DFT results

monoclinic niobium vanadium nitride Nb2V4N3 [C2]
functional: optB88-vdW
remark: doubtful: it includes the strain energy of another functional's geometry
formation enthalpy: -1.0 eV per atom

tetragonal Y-Zn-Al compound YZn2Al2 [I4/mmm]
functional: LDA
bulk modulus B: 95 GPa

BeZn3SeTe2S [Pmm2]
functional: r2SCAN+D3(BJ)
formation enthalpy: -0.7 eV per atom

monoclinic Al5P3As2 [Cm], under 2 GPa pressure
functional: mTASK
calculated minimum direct energy gap: 2.989 eV

rhombohedral LiFeZrSnO6 [R3]
functional: PBEsol+SOC
remark: not the ground state
maximum local spin moment: 3.985 μB
maximum magnitude of the site-projected orbital moment: 0.018 μB

tetragonal Cr-Mn-Ni compound CrMn2Ni [P4/mmm], [100] axis strained uniaxially by -0.75%
functional: PBEsol+DMFT
calculated band-gap energy: 0.0 eV

orthorhombic cadmium magnesium sulfide CdMgS2 [Pmn2_1], [001] axis strained uniaxially by +1.2%
functional: PBEsol
remark: without LO-TO splitting
highest-frequency Γ mode without LO–TO splitting: 347 cm-1

orthorhombic SnGe2SiO8 [Cmmm]
functional: PBEsol
volume per atom: 10 Å³/atom